crystal, system, method, result
second intermediate in the aqueous cleavage of the Ta-O bond of TaO(OH)2-OTaO(OH)2 (a cluster model of Ta2O5) by oxalic acid, "3 further explicit waters, etchant at 1 mol/L, a path on which the metal first binds the new group; at this point: with the bond whole and a new group other than water on the metal", B3LYP-D4/C-PCM, Ta–O_LG distance (LG: leaving group) 1.889 Å
Ta2O5 cluster model TaO(OH)2-OTaO(OH)2 in the intermediate state of its Ta–O bond-breaking reaction with HF in water, "2 further explicit waters, etchant at 1 mol/L, a path on which the metal first binds the new group; at this point: with the bond whole and a new group other than water on the metal", B3LYP-D4/C-PCM, Ta–O_LG distance (LG: leaving group) 1.926 Å; Ta-F bond length (entering group) 1.965 Å; angle between the newly bound group and the leaving group at the reaction center 92 °